[PBE+D3(BJ)] HfSSe (R3m), 2D form, layer number N = 1 (remark: doubtful): electron affinity = 5.62 eV
[SevenNet-l3i5 (machine-learned potential)] LuGe2NbO8 (I-4m2): C44 = 70.04 GPa, Γ-point frequency of the computational cell's topmost phonon branch = 854.1 1/cm, Poisson's ratio (Voigt–Reuss–Hill average) = 0.320, longitudinal sound speed in the polycrystalline material = 6.823 km/s, shear sound speed (polycrystalline) = 3.510 km/s, ΘD (elastic) = 510.9 K
[SevenNet-l3i5 (machine-learned potential)] RbNa3O12 (I-42m): ΔEf = -0.57 eV atom⁻¹
[HSEsol] LaCuO2, film, in (11-20) orientation,, approximately 8 Å thick, with In on the outermost La sites: electron affinity = 3.44 eV
[HSE06@PBE] Ge2N2O (Cc), (010) surface, 5.4 Å film: electron affinity = 3.90 eV
[PBE0@PBE] monoclinic Ga2O3, (100) face, film thickness 11.9 Å: computed band gap Eg = 4.73 eV [observed: bulk Ga2O3 (β, C2/m): optical gap 4.7 eV (single crystal, (100) face, UV transmission)]
[HSE06@PBE] KAlF4 (I-4m2), (100) face, film thickness 18.3 Å: computed direct gap Eg,dir = 8.305 eV
[PBEsol] In4AlP2As3 (C2), (100) face, film thickness 9.4 Å: ionization potential = 4.47 eV